Calculations on the Au<sub>2</sub>Sr<sub>3</sub> (11-20) surface [R-3, rhombohedral] with r2SCAN yield a WF of 2.57 eV. Calculations on the Sr<sub>2</sub>Sb (110) surface [I4/mmm, tetragonal] with r2SCAN+rVV10 yield a WF of 2.00 eV. Calculations on the Cu<sub>4</sub>LaSr<sub>2</sub>O<sub>8</sub> (061) surface [Cmmm, orthorhombic] with r2SCAN yield a WF of 4.96 eV. With r2SCAN+rVV10, we obtain for the (112) surface of Ag4TeSe5 [I4/m] a WF of 5.22 eV. Calculations on the Sn<sub>3</sub>Ag<sub>5</sub> (111) surface [Cmcm, orthorhombic] with r2SCAN yield a WF of 4.31 eV. With r2SCAN, we obtain for the (0001) surface of Co2Al3 [P-3m1] a WF of 4.46 eV. With r2SCAN, we obtain for the Zn<sub>4</sub>Cu<sub>4</sub>Sr<sub>3</sub> (100) surface [Immm, orthorhombic] a WF of 3.44 eV. Calculations on the InPdLi<sub>2</sub> (110) surface [F-43m, cubic] with r2SCAN+rVV10 yield a WF of 3.92 eV. Calculations on the GaMnGe (111) surface [P4/nmm, tetragonal] with r2SCAN yield a WF of 4.31 eV. Calculations on the BiSc<sub>2</sub>Se (10-14) surface [R-3m, rhombohedral] with r2SCAN yield a WF of 3.54 eV. Calculations on the IrBa<sub>3</sub>O<sub>7</sub> (100) surface [P4/mbm, tetragonal] with r2SCAN yield a WF of 4.52 eV. Calculations on the Ti<sub>4</sub>CN (001) surface [P2<sub>1</sub>/c, monoclinic] with r2SCAN yield a WF of 2.84 eV. With r2SCAN, we obtain for the RuCuO<sub>4</sub> (311) surface [Cmmm, orthorhombic] a WF of 6.32 eV. Calculations on the InPd<sub>5</sub>P (102) surface [P4/mmm, tetragonal] with r2SCAN yield a WF of 4.44 eV. Calculations on the CuHf<sub>2</sub>Ge<sub>4</sub> (151) surface [Cmcm, orthorhombic] with r2SCAN+rVV10 yield a WF of 4.48 eV. Calculations on the (20-25) surface of Ni2Si3 [P63/mmc] (no spin) with r2SCAN yield a WF of 4.56 eV. With r2SCAN, we obtain for the (211) surface of Hf2Ge [I4/mcm] a WF of 4.20 eV. With r2SCAN, we obtain for the ZnHf<sub>3</sub>Si<sub>3</sub> (20-1) surface [C2/m, monoclinic] a WF of 4.48 eV. Calculations on the Pd<sub>4</sub>SrSi<sub>2</sub> (130) surface [Cmmm, orthorhombic] with r2SCAN yield a WF of 3.76 eV. Calculations on the CrSc<sub>3</sub>C<sub>3</sub> (010) surface [Cmcm, orthorhombic] (no spin) with PBEsol yield a WF of 3.35 eV. Calculations on the Co<sub>5</sub>Fe<sub>4</sub> (211) surface [I4/mmm, tetragonal] with r2SCAN yield a WF of 4.39 eV. Calculations on the (01-11) surface of Ta2N [P-3m1] with r2SCAN yield a WF of 3.76 eV. Calculations on the SnIn<sub>8</sub> (110) surface [I4/mmm, tetragonal] with r2SCAN yield a WF of 4.05 eV. With r2SCAN, we obtain for the AlSc<sub>2</sub> (10-12) surface [P6<sub>3</sub>/mmc, hexagonal] a WF of 3.66 eV. With r2SCAN, we obtain for the Al<sub>4</sub>Mn<sub>3</sub> (017) surface [Immm, orthorhombic] a WF of 4.52 eV. With r2SCAN+rVV10, we obtain for the (131) surface of SmSnBi [Cmcm] a WF of 4.02 eV. Calculations on the La<sub>3</sub>As<sub>2</sub>Se (010) surface [Immm, orthorhombic] with r2SCAN yield a WF of 2.72 eV. With r2SCAN, we obtain for the Bi<sub>3</sub>CaO<sub>6</sub> (11-20) surface [R-3, rhombohedral] a WF of 4.31 eV. With r2SCAN, we obtain for the SnAuMn (110) surface [F-43m, cubic] a WF of 4.52 eV. Calculations on the GaCo<sub>3</sub>Fe<sub>2</sub> (10-14) surface [P-3m1, trigonal] with r2SCAN yield a WF of 4.75 eV. With r2SCAN+D4, we obtain for the PtIr (0001) surface [R-3m, rhombohedral] a WF of 5.48 eV. Calculations on the (10-1) surface of Ni3RuSi2 [P21/m] (no spin) with r2SCAN yield a WF of 4.81 eV.